Calculated properties

With r2SCAN+D3(BJ)-ATM, we obtain for ordered Ga₀.₄Al₀.₆As₀.₂Sb₀.₈ (010) (No. 8) (4.3 Å slab) an ionization energy of 5.33 eV.
Calculations on Y₂AgCu₄Ga₃ (No. 21) with HSE06 yield a density of states within about 0.4 eV of the Fermi level of 0.437 states/eV per atom.
Calculations on Mg₂ZrRh (No. 99) with r²SCAN yield a volume of 19.5 Å³/atom.
With HSE06, we obtain for a substitutional La impurity at the Hf site (LaHf) (15-fold site) in Hf₅Si₃ (No. 162) (1 out of 30) a density of states within about 0.4 eV of the Fermi level of 0.367 states/eV per atom.
With PBEsol, we obtain for Ba₅CaAs₆ (No. 38) (remark: doubtful: the gap is so narrow that the bands may be inverted) a mean electron mass of 0.26 m_e.
Calculations on MnFe₂Ni₃ (No. 12) with PBEsol+DMFT yield a largest lasting moment of a d shell in the paramagnet of 3.368 μB and a largest instantaneous moment of a d shell of 3.569 μB.
Calculations on NiCu₄Al₂ (010) (No. 8) (3.6 Å slab) with SevenNet-0 (machine-learned potential) yield a surface energy of 1.63 J/m2.
Calculations on HfZrS (No. 44) with PBEsol yield an energy of mixing from Hf2S and Zr2S in the P63/mmc structure of 0.356 meV/atom.